HSE06 predicts that an O vacancy (charge +1; the missing O was bonded to 3 In; nearest metals In at 1.8 Å, In at 2.0 Å, In at 2.2 Å, In at 3.6 Å and In at 3.6 Å) in amorphous indium-zinc oxide (5:1 In:Zn) (remark: not checked against measurements; a learned potential made the glass) has an energy relative to the mean of the two neighbouring charge states (positive if this form is never stable) of 0.65 eV.

HSE06 gives an O vacancy (charge +1; the missing O was bonded to 1 In, 1 Ga and 2 Zn; nearest metals Ga at 1.9 Å, Zn at 1.9 Å, In at 2.1 Å, Zn at 2.4 Å and In at 3.3 Å) in amorphous In-Ga-Zn-O (In:Ga:Zn = 1:1:2) (remark: not checked against measurements; a learned potential made the glass; it may ionize in a larger cell) an energy relative to the mean of the two neighbouring charge states (positive if this form is never stable) of 0.56 eV.